{"compound": "β-Si3N4", "system": "Mg substituting for Si, net spin moment: 2 μB for charge 0, 1 μB for charge -1", "method": "hybrid DFT (HSE06)", "remark": "from an extrapolated curve; such values missed their lab check", "ΔE_rel at q = 0, initial geometry q = -1 [eV]": 0.55, "S (q = 0, from the q = -1 geometry)": 8.0}
{"compound": "diamond cubic Si", "space_group": "Fd-3m", "system": "interstitial Nb, net spin 2 μB at charge +1 and 1 μB at charge 0", "method": "HISS", "remark": "such values missed their lab check", "ΔE_rel at q = +1, initial geometry q = 0 [eV]": 0.09, "S (q = +1, from the q = 0 geometry)": 3.6, "effective phonon frequency ħΩ for charge state +1 in the +1/0 configuration coordinate diagram [meV]": 25, "ΔE_rel at q = 0, initial geometry q = +1 [eV]": 0.09, "S (q = 0, from the q = +1 geometry)": 3.4, "effective phonon frequency ħΩ for charge state 0 in the +1/0 configuration coordinate diagram [meV]": 26}
{"compound": "α-Al2O3", "space_group": "R-3c, no. 167", "system": "Os substituting for Al, net spin moment: 1 μB for charge -2, 0 μB for charge -3", "method": "DFT (r2SCAN)", "remark": "one charge is never the lowest (negative U); from an extrapolated curve; such values missed their lab check", "ΔE_rel at q = -3, initial geometry q = -2 [eV]": 2.87}
{"compound": "monoclinic HfO2", "space_group": "P21/c", "system": "interstitial H next to interstitial H, net spin 1 μB at charge +1 and 0 μB at charge 0, in a metastable form at charge +1", "method": "hybrid DFT (HSE06)", "remark": "one charge is never the lowest (negative U); from an extrapolated curve; such values missed their lab check", "ΔE_rel at q = +1, initial geometry q = 0 [eV]": 2.10}
{"compound": "β-Ga2O3", "system": "Cr substituting for Ga, Ga site with O coordination number 6 and average bond distance 2.00 Å, supercell moment 2 μB for charge +1, 3 μB for charge 0", "method": "DFT (r2SCAN)", "remark": "such values missed their lab check", "ΔE_rel at q = +1, initial geometry q = 0 [eV]": 0.76, "S (q = +1, from the q = 0 geometry)": 13, "effective phonon frequency ħΩ for charge state +1 in the +1/0 configuration coordinate diagram [meV]": 52, "ΔE_rel at q = 0, initial geometry q = +1 [eV]": 0.85, "S (q = 0, from the q = +1 geometry)": 14, "effective phonon frequency ħΩ for charge state 0 in the +1/0 configuration coordinate diagram [meV]": 53}
{"compound": "GaN", "system": "W interstitial, total magnetic moment 0 μB for q = +6 and 1 μB for q = +5, metastable configuration at q = +5", "method": "hybrid DFT (HSE06)", "remark": "the same atoms are lower as another defect; an unsure charge correction; such values missed their lab check", "ΔE_rel at q = +6, initial geometry q = +5 [eV]": 0.81, "S (q = +6, from the q = +5 geometry)": 24, "effective phonon frequency ħΩ for charge state +6 in the +6/+5 configuration coordinate diagram [meV]": 30, "ΔE_rel at q = +5, initial geometry q = +6 [eV]": 0.70, "S (q = +5, from the q = +6 geometry)": 22, "effective phonon frequency ħΩ for charge state +5 in the +6/+5 configuration coordinate diagram [meV]": 27}
{"compound": "4H-SiC", "system": "Cd substituting for Si, at the h site of Si, total magnetic moment 1 μ_B for q = -1 and 0 μ_B for q = -2", "method": "DFT (r2SCAN)", "remark": "such values missed their lab check", "ΔE_rel at q = -1, initial geometry q = -2 [eV]": 0.22, "S (q = -1, from the q = -2 geometry)": 3.1, "effective phonon frequency ħΩ for charge state -1 in the -1/-2 configuration coordinate diagram [meV]": 55, "ΔE_rel at q = -2, initial geometry q = -1 [eV]": 0.27, "S (q = -2, from the q = -1 geometry)": 3.7, "effective phonon frequency ħΩ for charge state -2 in the -1/-2 configuration coordinate diagram [meV]": 62}
{"compound": "low quartz (SiO2)", "system": "S-vacancy pair (S_O–V_O), total magnetic moment 1 μB for q = +1 and 0 μB for q = 0, metastable configuration at q = 0", "method": "DD-r2SCAN", "remark": "one charge is never the lowest (negative U); such values missed their lab check", "ΔE_rel at q = +1, initial geometry q = 0 [eV]": 1.51, "S (q = +1, from the q = 0 geometry)": 35, "effective phonon frequency ħΩ for charge state +1 in the +1/0 configuration coordinate diagram [meV]": 36, "ΔE_rel at q = 0, initial geometry q = +1 [eV]": 1.56, "S (q = 0, from the q = +1 geometry)": 34, "effective phonon frequency ħΩ for charge state 0 in the +1/0 configuration coordinate diagram [meV]": 39}
{"compound": "diamond-cubic Ge", "space_group": "Fd-3m", "system": "vacancy of Ge next to interstitial H, net spin 0 μB at charge -1 and 1 μB at charge -2", "method": "DD-r2SCAN", "remark": "the spin is unsure; depends on the cell's size; such values missed their lab check", "ΔE_rel at q = -1, initial geometry q = -2 [eV]": 0.03, "S (q = -1, from the q = -2 geometry)": 2.4, "effective phonon frequency ħΩ for charge state -1 in the -1/-2 configuration coordinate diagram [meV]": 11, "ΔE_rel at q = -2, initial geometry q = -1 [eV]": 0.03, "S (q = -2, from the q = -1 geometry)": 2.7, "effective phonon frequency ħΩ for charge state -2 in the -1/-2 configuration coordinate diagram [meV]": 12}
{"compound": "ZrHfO4", "space_group": "Pc, no. 7", "system": "Mg substituting for Hf, total magnetic moment 1 μB for q = +1 and 0 μB for q = 0, metastable configuration at q = 0", "method": "DD-r2SCAN", "remark": "the same atoms are lower as another defect; from an extrapolated curve; such values missed their lab check", "ΔE_rel at q = +1, initial geometry q = 0 [eV]": 1.40, "S (q = +1, from the q = 0 geometry)": 36}
{"compound": "wurtzite AlN", "space_group": "P63mc", "system": "Zr on Al's site, net spin 0 μB at charge +1 and 1 μB at charge 0", "method": "DFT (r2SCAN)", "remark": "such values missed their lab check", "ΔE_rel at q = +1, initial geometry q = 0 [eV]": 0.78, "S (q = +1, from the q = 0 geometry)": 16, "effective phonon frequency ħΩ for charge state +1 in the +1/0 configuration coordinate diagram [meV]": 41, "ΔE_rel at q = 0, initial geometry q = +1 [eV]": 0.73, "S (q = 0, from the q = +1 geometry)": 16, "effective phonon frequency ħΩ for charge state 0 in the +1/0 configuration coordinate diagram [meV]": 39}
{"compound": "zincblende SiGe", "system": "B-vacancy pair (B_Ge–V_Si), ordered-alloy cell, N↑ − N↓ equivalent to 1 μB with defect charge 0 and 2 μB with defect charge -1", "method": "hybrid DFT (HSE06)", "remark": "the spin is unsure; such values missed their lab check", "ΔE_rel at q = 0, initial geometry q = -1 [eV]": 0.13, "S (q = 0, from the q = -1 geometry)": 13, "effective phonon frequency ħΩ for charge state 0 in the 0/-1 configuration coordinate diagram [meV]": 10, "ΔE_rel at q = -1, initial geometry q = 0 [eV]": 0.16, "S (q = -1, from the q = 0 geometry)": 14, "effective phonon frequency ħΩ for charge state -1 in the 0/-1 configuration coordinate diagram [meV]": 11}
{"compound": "monoclinic ZrO2", "space_group": "P2_1/c, no. 14", "system": "Ru substituting for Zr, net spin moment: 0 μB for charge -2, 1 μB for charge -3", "method": "DFT (r2SCAN)", "remark": "a lower electronic state was found; one charge is never the lowest (negative U); one charge would lose its carrier to a band; such values missed their lab check", "ΔE_rel at q = -2, initial geometry q = -3 [eV]": 2.17}
{"compound": "InGaZnO4", "space_group": "P2/m", "system": "Tc on Ga's site, with its cations ordered, net spin 1 μB at charge +3 and 2 μB at charge +2", "method": "hybrid DFT (HSE06)", "remark": "such values missed their lab check", "ΔE_rel at q = +3, initial geometry q = +2 [eV]": 0.89, "S (q = +3, from the q = +2 geometry)": 22, "effective phonon frequency ħΩ for charge state +3 in the +3/+2 configuration coordinate diagram [meV]": 35, "ΔE_rel at q = +2, initial geometry q = +3 [eV]": 0.98, "S (q = +2, from the q = +3 geometry)": 24, "effective phonon frequency ħΩ for charge state +2 in the +3/+2 configuration coordinate diagram [meV]": 36}
{"compound": "sinoite (Si2N2O)", "system": "Si monovacancy, total magnetic moment 0 μB for q = 0 and 1 μB for q = -1, metastable configuration at q = -1", "method": "HISS", "remark": "one charge is never the lowest (negative U); such values missed their lab check", "ΔE_rel at q = 0, initial geometry q = -1 [eV]": 1.26, "S (q = 0, from the q = -1 geometry)": 15, "effective phonon frequency ħΩ for charge state 0 in the 0/-1 configuration coordinate diagram [meV]": 75, "ΔE_rel at q = -1, initial geometry q = 0 [eV]": 1.26, "S (q = -1, from the q = 0 geometry)": 16, "effective phonon frequency ħΩ for charge state -1 in the 0/-1 configuration coordinate diagram [meV]": 73}
{"compound": "CuAu-I ordered GaInAs2", "space_group": "P-4m2, no. 115", "system": "Ga-on-As antisite defect, net spin moment: 0 μB for charge 0, 1 μB for charge -1", "method": "DD-r2SCAN", "remark": "such values missed their lab check", "ΔE_rel at q = 0, initial geometry q = -1 [eV]": 0.18, "S (q = 0, from the q = -1 geometry)": 18, "effective phonon frequency ħΩ for charge state 0 in the 0/-1 configuration coordinate diagram [meV]": 9, "ΔE_rel at q = -1, initial geometry q = 0 [eV]": 0.23, "S (q = -1, from the q = 0 geometry)": 21, "effective phonon frequency ħΩ for charge state -1 in the 0/-1 configuration coordinate diagram [meV]": 10}